In₂FeTeSe₃ [#1] by r2SCAN+rVV10 (remark: without LO-TO splitting) → highest phonon wavenumber at q = 0 (without LO–TO splitting) 227 1/cm